{"compound": "AlInS3", "space_group": "R3m", "method": "r²SCAN+D4", "remark": "doubtful", "directionally averaged hole effective mass (harmonic mean) [m₀]": 0.840}
{"compound": "AgMgF4", "space_group": "I4/mcm", "method": "DFT-r2SCAN", "ΔHf [eV/atom]": -2.43}
{"compound": "AuSr2As", "space_group": "R3m", "method": "vdW-DF3-opt1", "energy relative to the Fm-3m phase [meV atom⁻¹]": 132.3}
{"compound": "Ga3Ni6NbHf2", "space_group": "Immm", "method": "SevenNet-l3i5 (machine-learned potential)", "cell volume per atom [Å³/atom]": 13.9}
{"compound": "BiLiCa", "space_group": "I4/mmm", "method": "DFT-r2SCAN", "average DOS within approximately ±0.2 eV of the Fermi level [states/eV per atom]": 0.179}
{"compound": "cuprite Cu2O", "method": "HISS", "calculated band gap Eg [eV]": 2.79, "measured": "band gap = 2.17 eV (cubic, 298 K)"}
{"compound": "MoCs2OF5", "space_group": "I4mm", "system": "-1.2% biaxial strain parallel to (001)", "method": "PET-OMat-S+D3(BJ) (machine-learned potential)", "remark": "without LO-TO splitting", "maximum zone-center phonon frequency (no LO-TO splitting) [cm^-1]": 847}
{"compound": "InAg2Ca", "space_group": "Fm-3m", "method": "DFT (LDA)", "ΔHf [eV/atom]": -0.34}
{"compound": "GaIn2P2Sb", "space_group": "I-4m2", "system": "external pressure of 2 GPa", "method": "DFT-PBEsol", "remark": "without LO-TO splitting", "maximum zone-center phonon frequency (no LO-TO splitting) [cm^-1]": 322}
{"compound": "Ga5In3Se5S3", "space_group": "P3m1", "system": "+0.75% biaxial strain parallel to (0001)", "method": "r²SCAN+D3(BJ)", "unit cell dimension a [Å]": 3.820, "lattice parameter c [Å]": 32.20, "crystal density [g cm⁻³]": 4.833, "average nearest-neighbor distance [Å]": 2.482, "minimum first-shell distance around Se [Å]": 2.475, "maximum first-shell Se–neighbour separation r_max [Å]": 2.597}
{"compound": "Al3NiRu2", "space_group": "Cmmm", "system": "at the lattice parameters of Ru2PtAl3", "method": "rSCAN", "calculated band gap Eg [eV]": 0.00}
{"compound": "Cs2Te5", "space_group": "C2/m", "method": "PET-OMAD-S (machine-learned potential)", "isotropic shear modulus μ (Hill approximation) [GPa]": 8.21, "E_VRH [GPa]": 21.20, "polycrystalline Poisson's ratio ν (Hill average)": 0.291, "longitudinal sound speed in the polycrystalline material [km/s]": 2.272, "vt (polycrystal) [km/s]": 1.233, "ΘD (elastic) [K]": 120.0}
{"compound": "MnPb2", "space_group": "I4/mcm", "system": "+4.5% shear strain between [110] and [001]", "method": "MS1", "total magnetic moment per atom [μB per atom]": 0.00}
{"compound": "Mo5Ta3", "space_group": "Fmmm", "method": "DFT-HSE06", "remark": "without LO-TO splitting", "maximum zone-center phonon frequency (no LO-TO splitting) [cm^-1]": 255}
{"compound": "Mg3BaO4", "space_group": "Pm-3m", "method": "DFT (LDA)", "bulk elastic modulus [GPa]": 120}
{"compound": "Co6Zn3Sn2Pb", "space_group": "Immm", "method": "DFT-PBEsol", "bulk elastic modulus [GPa]": 168}
{"compound": "CdBaB2O5", "space_group": "C2", "method": "DFT-PBEsol", "directionally averaged hole effective mass (harmonic mean) [m₀]": 2.529, "isotropic shear modulus μ (Hill approximation) [GPa]": 15.34, "E_VRH [GPa]": 41.62, "polycrystalline Poisson's ratio ν (Hill average)": 0.357, "longitudinal sound speed in the polycrystalline material [km/s]": 3.813}
{"compound": "AlGa2Ir3", "space_group": "P4/mmm", "method": "SCAN", "cell volume per atom [Å³/atom]": 13.3}
{"compound": "F", "space_group": "P21/c", "method": "r²SCAN+D3(BJ)", "remark": "doubtful: it relaxed to a cell whose proportions differ from the given one's by over 8%; without LO-TO splitting", "maximum zone-center phonon frequency (no LO-TO splitting) [cm^-1]": 1015}
{"compound": "TiV2SiC4", "space_group": "P3m1", "system": "uniaxial [0001] strain of +2.25%", "method": "MACE-MPA-0 (machine-learned potential)", "remark": "without LO-TO splitting", "maximum zone-center phonon frequency (no LO-TO splitting) [cm^-1]": 578}
{"compound": "Al4In2AsP3Sb2", "space_group": "C2", "method": "PET-MAD-S 1.6 (machine-learned potential)", "ΔHf [eV/atom]": -0.43}
{"compound": "Pb2TiNbO6", "space_group": "P4/mmm", "method": "PET-OMat-S (machine-learned potential)", "remark": "without LO-TO splitting", "maximum zone-center phonon frequency (no LO-TO splitting) [cm^-1]": 588}
{"compound": "ZnMgO2", "space_group": "Pmc2_1", "method": "PET-MAD-S 1.6 (machine-learned potential)", "Tr(κL)/3 at 300 K [W/(m K)]": 32.50, "average κL at 300 K (isotopically pure) [W/(m K)]": 34.91}
{"compound": "ZnMgGe2As4", "space_group": "Pc", "method": "DFT-HSE06", "unit cell dimension a [Å]": 6.669, "b-axis length [Å]": 6.977, "lattice parameter c [Å]": 10.55, "crystal density [g cm⁻³]": 4.662, "average nearest-neighbor distance [Å]": 2.454, "angle β between the conventional lattice vectors a and c [°]": 129.1}